Calculated properties

La2Ni3AgSn4 (space group P-4m2) by r2SCAN -> interband ε2 (0.5 eV) 50, interband ε2 (0.75 eV) 34, interband ε2 (1 eV) 22, interband ε2 (1.25 eV) 17, interband ε2 (1.5 eV) 16, interband ε2 (2 eV) 15